First-principles data

[DFT-r2SCAN] Pd12 Sn3 Y1 (P4/mmm): ρλ along the worst axis = 78.9 ×10⁻¹⁶ Ω m²
[DFT-r2SCAN] As1 S5 Sc5 (C2/m): real dielectric function ε_1(633 nm) = 4.3, imaginary permittivity ε″ at 633 nm = 1.4
[DFT-r2SCAN] Al2 Hf1 Ir3 (P4/mmm): DOS at E_F = 0.23 per eV per atom
[r2SCAN+U+rVV10] Cl5 Cr1 Cs2 (P4/mmm): E above hull = 40 meV atom⁻¹, density = 3.20 g/cm3
[DFT-r2SCAN] In1 Ti3 Zn2 (P4/mmm): unscreened plasma energy of the conduction electrons = 3.74 eV, minimum Drude plasma frequency over polarization directions = 2.21 eV, lowest plasmon frequency = 14.43 eV, total solar absorptance of an opaque surface = 45 %, light transmittance τ_v of a 10 nm layer = 25 %, width of the photon-energy range with hyperbolic dispersion = 0.00 eV
[r2SCAN+U] Ho1 O3 V1 (Pnma): mean Ho Bader volume = 12.5 Å³, mean V Bader volume = 7.6 Å³, mean O Bader volume = 11.8 Å³
[DFT-r2SCAN] Ca1 Hf2 Pd9 (P4/mmm): reflectance at 450 nm = 62 %, reflectance at 550 nm = 59 %, reflectance at 633 nm = 55 %, reflectance at 650 nm = 55 %
[DFT-r2SCAN] B1 La3 O3 S3 (P1̄): slope of E_g versus pressure = -18.6 meV/GPa, calculated hydrostatic deformation potential of the gap (dE_g/dlnV) = 1.59 eV, calculated dE_g^dir/d ln V = 1.56 eV, bulk modulus under hydrostatic loading = 85.5 GPa
[DFT-r2SCAN] Cr1 In1 La3 S7 (P1): effective DOS N_v (T = 300 K) = 2.1e+20 per cm³, E(VB) − E(VB−1) in the spin channel of the valence-band maximum = 1.06 eV, depth of the opposite-spin valence-band top below the VBM = 0.02 eV
[r2SCAN+rVV10] AgCuSb2Se4 (C2): interband part of Im ε(ω) at a photon energy of 0.5 eV = 0.92, interband part of Im ε(ω) at a photon energy of 0.75 eV = 2.3, interband part of Im ε(ω) at a photon energy of 1 eV = 4.6, interband part of Im ε(ω) at a photon energy of 1.25 eV = 5.6, interband part of Im ε(ω) at a photon energy of 1.5 eV = 11, interband part of Im ε(ω) at a photon energy of 2 eV = 17
[DFT-r2SCAN] Li3TaO4 (I4/mmm): atomization energy per atom with SOC = 5.60 eV/atom
[r2SCAN+U] Ba2 Cr2 F11 Y1 (P3₂): enthalpy of formation = -3.68 eV/atom
[DFT-r2SCAN] HfTi2NiPd3As4 (Pm): Hf 5d orbital occupancy per atom = 3.0, centroid of the occupied Hf 5d PDOS (E_F = 0) = -3.30 eV, Ti 3d orbital occupancy per atom = 2.9, centroid of the occupied Ti 3d PDOS (E_F = 0) = -2.28 eV, Ni 3d orbital occupancy per atom = 8.9, centroid of the occupied Ni 3d PDOS (E_F = 0) = -2.19 eV
[r2SCAN shifted to the HSE06 gap with spin–orbit coupling] Br6 In1 Sb1 Tl2 (R3): n(0) = 2.41, ion-clamped dielectric constant = 5.82, refractive index at 589 nm = 2.82, birefringence Δn at long wavelengths = 0.075, optical anisotropy Δn (589 nm) = 0.100, optical absorption edge at 1 μm⁻¹ (direct transitions only) = 2.13 eV
[DFT-r2SCAN] AuRhSe4 (C2/m): mean Au Bader volume = 22.7 Å³, mean Rh Bader volume = 15.6 Å³, mean Se Bader volume = 22.3 Å³
[r2SCAN+U] Fe17 O18 (P1̄): electron DOS mass m_de = 21 m0, effective conduction band density of states (300 K) = 2.5e+21 per cm³, separation between the lowest conduction band and the next one of the same spin = 0.00 eV, density-of-states mass m_d* for holes = 26 m0, effective DOS N_v (T = 300 K) = 3.3e+21 per cm³, E(VB) − E(VB−1) in the spin channel of the valence-band maximum = 0.00 eV